{"compound": "magnesium monoxide (MgO)", "system": "Os substitutional on Mg (OsMg), charge +2, spin 1, about D4h symmetry, nucleus: O with 6 Mg at 2.05 to 2.13 Å, 4.68 Å from the atom with the most spin, mean of 16 alike", "method": "r2SCAN on HSE06 geometries", "remark": "in a test radical the isotropic part was over 25% off the all-electron value", "isotropic ¹⁷O hyperfine coupling a [MHz]": -0.28, "axial ¹⁷O hyperfine coupling b (A∥ = a + 2b) [MHz]": -0.21}
{"compound": "hafnium zirconate (HfZrO4)", "space_group": "Pc", "system": "Ti–Al complex (TiHf–AlZr), polar orthorhombic phase, Hf and Zr in alternate (001) planes, charge 0, spin 1/2, about C1 symmetry, nucleus: O with 1 Al at 1.98 Å, 1 Zr at 2.03 Å and 1 Hf at 2.14 Å, 2.47 Å from the atom with the most spin", "method": "DD-PBE0 on HSE06 geometries", "remark": "a lower, rearranged state exists", "isotropic ¹⁷O hyperfine coupling a [MHz]": -16.7, "axial ¹⁷O hyperfine coupling b (A∥ = a + 2b) [MHz]": -17.0, "quadrupole coupling eQVzz/h of ¹⁷O [MHz]": -1.32, "net spin on the atom (in its Voronoi cell) [electrons]": 0.100}
{"compound": "m-hafnium(IV) oxide", "system": "interstitial Rh (Rh_i), charge 0, spin 1/2, about C1 symmetry, nucleus: O with 3 Hf at 2.09 to 2.23 Å and 1 Rh at 2.11 Å, 2.11 Å from the atom with the most spin", "method": "PBEsol on HSE06 geometries", "remark": "this charge is never the stable one", "isotropic ¹⁷O hyperfine coupling a [MHz]": -20.1, "axial ¹⁷O hyperfine coupling b (A∥ = a + 2b) [MHz]": -10.6, "quadrupole coupling eQVzz/h of ¹⁷O [MHz]": -3.16, "net spin on the atom (in its Voronoi cell) [electrons]": 0.064}
{"compound": "hafnon (hafnium(IV) silicate)", "system": "H–P complex (H_i–P_Si), charge -1, spin 1/2, about C1 symmetry, nucleus: O with 1 Si at 1.63 Å and 2 Hf at 2.12 to 2.27 Å, 3.17 Å from the atom with the most spin", "method": "r2SCAN on HSE06 geometries", "remark": "this charge is never the stable one; in a test radical the isotropic part was over 25% off the all-electron value", "isotropic ¹⁷O hyperfine coupling a [MHz]": -20.2, "axial ¹⁷O hyperfine coupling b (A∥ = a + 2b) [MHz]": -3.35}
{"compound": "alpha-aluminum(III) oxide", "space_group": "R-3c", "system": "interstitial Ta (Ta_i), charge 0, spin 1/2, about C1 symmetry, nucleus: O with 3 Al at 1.83 to 1.93 Å and 1 Ta at 2.16 Å, 2.16 Å from the atom with the most spin", "method": "hybrid DFT (HSE06)", "isotropic ¹⁷O hyperfine coupling a [MHz]": -1.32, "axial ¹⁷O hyperfine coupling b (A∥ = a + 2b) [MHz]": -4.62, "quadrupole coupling eQVzz/h of ¹⁷O [MHz]": -1.82, "field-gradient asymmetry η": 0.24, "net spin on the atom (in its Voronoi cell) [electrons]": 0.051, "net p spin on the atom (in its PAW sphere) [electrons]": 0.012}
{"compound": "monoclinic zirconium(IV) oxide", "system": "S substitutional on O (SO), charge +3, spin 1/2, on the O site with 3 Zr at a mean 2.09 Å, about C1 symmetry, nucleus: O with 3 Zr at 2.06 to 2.17 Å, 2.54 Å from the atom with the most spin", "method": "hybrid DFT (HSE06)", "remark": "this charge is never the stable one", "isotropic ¹⁷O hyperfine coupling a [MHz]": -17.7, "axial ¹⁷O hyperfine coupling b (A∥ = a + 2b) [MHz]": -14.7, "quadrupole coupling eQVzz/h of ¹⁷O [MHz]": -1.07, "field-gradient asymmetry η": 0.88, "net spin on the atom (in its Voronoi cell) [electrons]": 0.088, "net s spin on the atom (in its PAW sphere) [electrons]": 0.003}
{"compound": "quartz-type germanium(IV) oxide", "system": "Y substitutional on Ge (YGe), charge +2, spin 3/2, about C1 symmetry, nucleus: O with 2 Ge at 1.75 to 1.76 Å, 5.41 Å from the atom with the most spin", "method": "PBEsol on HSE06 geometries", "remark": "a lower, rearranged state exists; a state with opposed spins is lower; the ground state is unsure", "isotropic ¹⁷O hyperfine coupling a [MHz]": -4.97, "axial ¹⁷O hyperfine coupling b (A∥ = a + 2b) [MHz]": -2.50, "quadrupole coupling eQVzz/h of ¹⁷O [MHz]": -6.79, "net spin on the atom (in its Voronoi cell) [electrons]": 0.046}